Simulation summary

Compound & Case & Functional & Remark & Result \\
\hline
SiO$_{2}$(101) surface in the α-cristobalite phase with a silanol number of 4.9 OH/nm² (single silanols) & etch step (*NH)2(*O)SiF + HF(g) + HF(g) → (*NH)2SiF2 + *OH + HF(g) (HF breaking the Si-O back bond, with a second HF as the proton's relay; NH in place of two of the site's O neighbours), periodic slab with a lateral area of 1.63 nm² & r2SCAN+rVV10 & this method missed its lab check on barriers; a higher saddle may lie on the way; the saddle covers only a later part of the step & forward barrier from the adsorbed state 2.00 eV; transition state energy E$_{TS}$ referenced to the free reactants 0.56 eV \\
H/Ge(111) at a coverage of one H on every top-layer Ge atom & etch step (*Ge)SiH(OH)2 + HCl(g) → *GeH + SiHCl(OH)2(g) (HCl breaking the last Si-Ge back bond), periodic slab with a lateral area of 1.25 nm² & rev-vdW-DF2//r2SCAN+rVV10 & r2SCAN+rVV10 missed its lab check on barriers & forward barrier from the adsorbed state 1.10 eV; transition state energy E$_{TS}$ referenced to the free reactants 0.77 eV; reverse barrier from the adsorbed products 1.61 eV \\
otherwise adsorbate-free InSb(110) surface & reaction H* + H* → H2(g) (recombinative desorption) at two bonded surface atoms (In-H and Sb-H), 1.80 nm² slab cell & HSE06-D3(BJ)//r2SCAN+rVV10 & r2SCAN+rVV10 missed its lab check on barriers & E$_{act}$ 1.22 eV; reverse barrier from the adsorbed products 1.57 eV \\
amorphous Si:H at 10 at.% H concentration (cell composition H$_{12}$Si$_{108}$) & reaction Si-Si + HCl → Si-Cl + H-Si of one molecule with one Si-Si bond, bond with min. E$_{TS}$ among those tested & PBE0-D3(BJ) on r2SCAN+rVV10 geometries & barely checked against measurements; a learned potential made the glass; probably about 0.2 eV too low, to judge by coupled cluster on molecules; the molecule may have easier ways to react; the attacked bond doesn't fully break & activation energy E$_{a}$ from the lowest-energy pre-reaction state at the bond 0.18 eV \\
otherwise clean GaSb(110) & reaction SiH3* → SiH2* + H* (decomposition of an adsorbed fragment; the group's H moves to a surface Ga atom that is two bonds from its site, and its Si atom bonds to a surface Sb atom that is bonded to its site) at two bonded surface atoms (Ga-SiH3 and Sb-H), 1.58 nm² cell & rev-vdW-DF2//r2SCAN+rVV10 & r2SCAN+rVV10 missed its lab check on barriers & E$_{act}$ 1.30 eV; reverse activation energy 0.54 eV \\
hydroxylated m-HfO$_{2}$($\bar{1}$11) surface with 2.3 nm⁻² terminal and 2.3 nm⁻² bridging OH & reaction O-H* + AlMeCl2 → O-AlCl2* + CH4 (first ligand exchange), periodic cell with a 1.31 nm² cross section & r2SCAN+rVV10 & this method missed its lab check on barriers; a barrierless path may exist & forward barrier from the adsorbed state 0.79 eV; transition state energy E$_{TS}$ referenced to the non-interacting reactants -2.33 eV; reverse barrier from the adsorbed products 1.44 eV \\
clean β-Ga$_{2}$O$_{3}$(010) surface & ligand transfer O* + Hacnac → O-H* + acnac* (acnac = 4-iminopent-2-en-2-olate), which hands acnac to a top Ga atom (originally bonded to 3 O), lateral cell area of 1.37 nm² & r2SCAN+rVV10 & not checked against measurements; no saddle was found; the barrier from the intact adsorbed state is unknown; the surface is metastable, as it has a lower form & E$_{TS}$ − E$_{IS}$ 0.00 eV \\
clean Ag(111) & etch step CH3F(g) → CH3 (on 2 Ag) + F (on 3 Ag) (CH3F breaking its C-F bond), lateral cell area of 1.15 nm² & RPBE//r2SCAN+rVV10 & not checked against measurements & activation energy E$_{a}$, referenced to the adsorbed state 1.63 eV; apparent activation barrier relative to the separated reactants 1.79 eV; reverse activation energy 0.79 eV; overall barrier (largest rise from any state to a later one) 1.79 eV \\